We ran HSE06-D3(BJ)//r²SCAN+rVV10 with a CCSD(T) cluster correction on the etch step (*O)SiF3 + CF4(g) → *OCF3 + SiF4(g) (CF4 breaking the last Si-O back bond; once the site has reacted with 2 HF) on amorphous SiO2 surface with a coverage of 4.1 OH/nm² (at the silicon atom originally bound to fluorine at 1.56, 1.57 and 1.57 Å and to oxygen at 1.60 Å, with the 1.60 Å bond being cleaved, 1.45 nm² slab model) (remark: not checked against measurements; a better way to the gas may need less; one patch of a glass that a learned potential made; one site of one small amorphous model; the surface is metastable, as it has a lower form) and found that its desorption energy E_des of the volatile product is 0.25 eV.